Computed values

the gas-phase dissociative ionization e⁻ + BH(NMe2)2 → BH(NMe2)⁺ + NMe2 + 2 e⁻ was studied in PBE0-D3(BJ)//ωB97X-D3(BJ) (remark: not checked against measurements), where its thermochemical threshold at 0 K equals 11.12 eV.
the gas-phase ion-pair formation e⁻ + Al(acac) → Al⁺ + acac⁻ + e⁻ (acac: acetylacetonato) was studied in ωB97M-V//ωB97X-D3(BJ) (remark: not checked against measurements), where its thermochemical threshold at 0 K equals 8.16 eV.
Within r²SCAN-D4//ωB97X-D3(BJ), the gas-phase dissociative ionization e⁻ + AlMe3(CO) → AlMe3 + CO⁺ + 2 e⁻ (remark: not checked against measurements) is found to have a thermochemical threshold at 0 K of 14.21 eV.
Within r²SCAN-D4//ωB97X-D3(BJ), electron-impact cracking of NbF5(OH2) gas to NbF5⁺ + H2O + 2e⁻ (remark: not checked against measurements) is found to have a thermochemical threshold at 0 K of 13.99 eV.
the gas-phase dissociative ionization e⁻ + Zr(MeCp)Me → Zr(MeCp) + CH3⁺ + 2 e⁻ was studied in PBE0-D3(BJ)//ωB97X-D3(BJ) (remark: not checked against measurements; a ground state's spin is unsure), where its thermochemical threshold at 0 K equals 12.95 eV.
Within ωB97M-V//ωB97X-D3(BJ), the Cl⁻ + PO⁺ ion-pair channel of gas-phase POCl under electron impact (remark: not checked against measurements) is found to have a thermochemical threshold at 0 K of 8.54 eV.
the gas-phase dissociative electron attachment e⁻ + Hdmamp → CH2NMe2⁻ + (CH3)2COH (parent molecule: 1-dimethylamino-2-methyl-2-propanol) was studied in PBE0-D3(BJ)//ωB97X-D3(BJ) (remark: not checked against measurements), where its thermochemical threshold at 0 K equals 3.45 eV.
the gas-phase dissociative ionization e⁻ + HfCpCl3 → HfCpCl2 + Cl⁺ + 2 e⁻ was studied in PBE0-D3(BJ)//ωB97X-D3(BJ) (remark: not checked against measurements), where its thermochemical threshold at 0 K equals 17.97 eV.
Within r²SCAN-D4//ωB97X-D3(BJ), the gas-phase ion-pair formation e⁻ + HfCl2Br2 → HfClBr2⁺ + Cl⁻ + e⁻ (remark: not checked against measurements) is found to have a thermochemical threshold at 0 K of 9.31 eV.
Within ωB97M-V//ωB97X-D3(BJ), the gas-phase ion-pair formation e⁻ + FeF2(CO)4 → FeF2(CO)3⁻ + CO⁺ + e⁻ (remark: not checked against measurements; far from the other functionals; a ground state's spin is unsure) is found to have a thermochemical threshold at 0 K of 12.50 eV.
the dissociation of an isolated SbOF2 molecule into SbF2 and O⁻ upon capture of a free electron was studied in B2GP-PLYP-D3(BJ)//ωB97X-D3(BJ) (remark: not checked against measurements), where its thermochemical threshold at 0 K equals 1.71 eV.
Within CCSD(T)//ωB97X-D3(BJ), the gas-phase dissociative electron attachment e⁻ + nPrCHO → CH2CHO + C2H5⁻ (parent molecule: butanal) (remark: not checked against measurements) is found to have a thermochemical threshold at 0 K of 3.71 eV.
Within r²SCAN-D4//ωB97X-D3(BJ), the F⁻ + CuH⁺ ion-pair channel of gas-phase CuHF under electron impact (remark: not checked against measurements) is found to have a thermochemical threshold at 0 K of 9.69 eV.
Within ωB97M-V//ωB97X-D3(BJ), the gas-phase dissociative electron attachment e⁻ + Ir(acac)(CO) → Ir(acac)⁻ + CO (acac: acetylacetonato) (remark: not checked against measurements; far from the other functionals; a ground state's spin is unsure) is found to have a thermochemical threshold at 0 K of 2.18 eV.
Within r²SCAN-D4//ωB97X-D3(BJ), the gas-phase dissociative electron attachment e⁻ + SiH3(nBu) → SiH3⁻ + nBu (remark: not checked against measurements) is found to have a thermochemical threshold at 0 K of 2.00 eV.
the gas-phase EI fragmentation pathway COF2 + e⁻ → FCO + F⁺ + 2e⁻ was studied in r²SCAN-D4//ωB97X-D3(BJ) (remark: not checked against measurements), where its thermochemical threshold at 0 K equals 22.67 eV.
electron-impact cracking of Si(SH)3 gas to Si(SH)2⁺ + SH + 2e⁻ was studied in ωB97M-V//ωB97X-D3(BJ) (remark: not checked against measurements), where its thermochemical threshold at 0 K equals 10.53 eV.
Within ωB97M-V//ωB97X-D3(BJ), dissociative electron capture by gaseous GaH3(OH2) to form the GaH3⁻ anion and neutral H2O (remark: not checked against measurements) is found to have a thermochemical threshold at 0 K of 0.21 eV.
the gas-phase dissociative electron attachment e⁻ + SiH(OMe) → SiH⁻ + OCH3 was studied in CCSD(T)//ωB97X-D3(BJ) (remark: not checked against measurements), where its thermochemical threshold at 0 K equals 3.43 eV.
the dissociation of an isolated ZrCl2 molecule into ZrCl and Cl⁻ upon capture of a free electron was studied in B2GP-PLYP-D3(BJ)//ωB97X-D3(BJ) (remark: not checked against measurements; a ground state's spin is unsure), where its thermochemical threshold at 0 K equals 1.94 eV.
the gas-phase ion-pair formation e⁻ + MoOCl(NMe2) → MoCl(NMe2)⁺ + O⁻ + e⁻ was studied in PBE0-D3(BJ)//ωB97X-D3(BJ) (remark: not checked against measurements; a ground state's spin is unsure), where its thermochemical threshold at 0 K equals 11.80 eV.
Within PBE0-D3(BJ)//ωB97X-D3(BJ), the gas-phase dissociative ionization e⁻ + Sn(NEtMe)2 → Sn(NEtMe)⁺ + NEtMe + 2 e⁻ (remark: not checked against measurements) is found to have a thermochemical threshold at 0 K of 8.53 eV.
the gas-phase ion-pair formation e⁻ + SnCl2(NEtMe) → SnCl2⁻ + NEtMe⁺ (rearranged) + e⁻ was studied in ωB97M-V//ωB97X-D3(BJ) (remark: not checked against measurements), where its thermochemical threshold at 0 K equals 4.63 eV.
the gas-phase dissociative electron attachment e⁻ + EtSH → C2H5⁻ + SH (parent molecule: ethanethiol) was studied in PBE0-D3(BJ)//ωB97X-D3(BJ) (remark: not checked against measurements), where its thermochemical threshold at 0 K equals 3.45 eV.